formula	symmetry	system	theory	remark	result
MgAgSn	No. 139	(110) surface plane, t_film = 6.8 Å	r2SCAN+SOC	-	electronic DOS in a window of about ±0.2 eV centered on the Fermi energy 0.496 states/eV per atom
PdCu5Zn6	Cmmm	-	PET-MAD-S 1.6 (machine-learned potential)	-	B0 118 GPa
Y2Sc3In2N7	No. 107	-	PET-MAD-S 1.6 (machine-learned potential)	-	B0 165 GPa
Ni8ZnSi2	No. 71	(001) surface plane, t_film = 5.3 Å	LDA	-	net magnetization 0.2 μB/atom
InB5P3As3	No. 8	Si_{As} (next to 3 B and 1 In), 1 out of 9	r²SCAN	-	electronic DOS in a window of about ±0.4 eV centered on the Fermi energy 0.038 states/eV per atom
Ba2ZrTaO6	No. 225	-	r2SCAN+D3(BJ)-ATM	-	heat of formation -3.4 eV atom⁻¹
LaTiP2O8	No. 5	Cl_{O} (site 4 of 4), 1 out of 32	HISS	doubtful	theoretical largest eigenvalue gap in the neighborhood of the Fermi level 2.701 eV
Ba4BiSe2	No. 141	neutral V_{Bi}, 28-atom supercell, referenced to the pure elements	PET-MAD-S 1.6 (machine-learned potential)	-	formation energy 3.2 eV